Simulation summary

Calculations on La$_{3}$Ni$_{2}$PtSn$_{3}$ (P$\bar{6}$2m, hexagonal) with r²SCAN yield an electronic density of states at the Fermi level N(E$_{F}$) of 0.26 per eV per atom.
Calculations on ScCuAu$_{4}$ (P4/mmm, tetragonal) with r²SCAN yield a Sc 3d contribution to N(E$_{F}$) in states per eV per Sc atom of 0.60, a Cu 3d contribution to N(E$_{F}$) in states per eV per Cu atom of 0.12 and an Au 5d contribution to N(E$_{F}$) in states per eV per Au atom of 0.062.